Simulation summary

r²SCAN run on ordered Hf₀.₅Zr₀.₅O₂ (space group Pc), interstitial N (Nᵢ), μ_tot(q = +4) = 1 μB, μ_tot(q = +3) = 0 μB, q = +3 in a metastable atomic configuration (remark: one charge is never the lowest (negative U); one charge would lose its carrier to a band; such energies were too low in their lab check) finished: photon energy of vertical emission on electron capture at charge +4, if radiative = 2.83 eV
HISS run on monoclinic ZrO₂, As on the O site (As_O), O site with Zr coordination number 3 and average bond distance 2.09 Å, supercell moment 1 μB for charge +6, 0 μB for charge +5, metastable atomic arrangement for charge +6 (remark: it has rearranged away from the named sites; one charge is never the lowest (negative U); an unsure charge correction; such values missed their lab check) finished: photon energy of vertical emission on electron capture at charge +6, if radiative = 4.22 eV